Calculated properties

1. CrHfTi (Imma, No. 74): MACE-MPA-0 (machine-learned potential) (remark: without LO-TO splitting) highest zone-center phonon 242 cm⁻¹
2. AlFeGe (I4mm, No. 107): DFT-r2SCAN (remark: without LO-TO splitting) highest zone-center phonon 404 cm⁻¹
3. CsKPdSi2 (P-6m2, No. 187): DFT-r2SCAN (remark: without LO-TO splitting) highest zone-center phonon 669 cm⁻¹
4. BaHgSi (P6_3/mmc, No. 194): DFT-PBEsol (remark: without LO-TO splitting) highest zone-center phonon 245 cm⁻¹
5. AlB2InN4 (P3m1, No. 156): DFT-PBEsol (remark: without LO-TO splitting) highest zone-center phonon 1141 cm⁻¹
6. Al5NbNiRu5 (I-4m2, No. 119): DFT-HSE06 (remark: without LO-TO splitting) highest zone-center phonon 382 cm⁻¹
7. C6H16ClN (P31c, No. 159): rVV10 (remark: without LO-TO splitting) highest zone-center phonon 3040 cm⁻¹
8. As4HgIn4S (R3m, No. 160): MACE-MPA-0+D3(BJ) (machine-learned potential) (remark: without LO-TO splitting) highest zone-center phonon 281 cm⁻¹